Computed values

gaseous YMe, name: methylyttrium / ωB97M-V//ωB97X-D3(BJ) / Y 5s weight in the hole orbital created by vertical ionization 82 % / Y 4d weight in the hole orbital created by vertical ionization 11 % / ionized-orbital character not attributable to occupied free-atom shells (vertical ionization) 6 % / √⟨r²⟩ of the orbital emptied upon vertical ionization 2.2 Å